crystal  symmetry  system  theory  conduction-band effective mass [m0]
GaVC2  Cm  +3% biaxial strain in the (001) plane  r2SCAN  1.23